Crystal; Case; Method; Remark; Result
SiH3Cl adsorbed on Si-terminated MnP-type RhSi(011) (axes b < a < c) precovered with 4.4 PF3 per nm²; 1.58 nm² cell; rev-vdW-DF2; an adsorbed state may be short-lived; "Si–H bond length in the adsorbate 1.49 Å; Si–Cl bond length in the adsorbate 2.08 Å"
adsorbed Si2H6 on the silicon-terminated (111) surface of NiSi2 already bearing 1.7 PF3 per square nanometer; 1.15 nm² cell; rev-vdW-DF2; -; "Si–H bond length in the adsorbate 1.50 Å; Si–Si bond length in the adsorbate 2.35 Å"